Relaxed structures from a DFT study of these cases:
- cleavage on the (111) plane of Pb (Fm-3m)
- the (111) surface of Pb (Fm-3m); cut between atomic planes 2.88 Å apart

They can include metastable forms, forms that only their symmetry keeps from distorting, and reference structures, such as a clean host or a free molecule. Many lattices were held, and may come from another functional. Learned potentials proposed many of the starting structures, and made any amorphous part.

A slab (6 Pb atoms), relaxed in r2SCAN with the first 2 atoms held:
6
Lattice="3.532 0 0 1.766 3.0588 0 0 0 26.9" pbc="T T F"
Pb 1.765 3.057 12.018
Pb 1.765 1.018 14.902
Pb 1.752 1.025 6.285
Pb 3.516 2.046 9.018
Pb 3.524 2.041 17.901
Pb 3.525 0.002 20.632
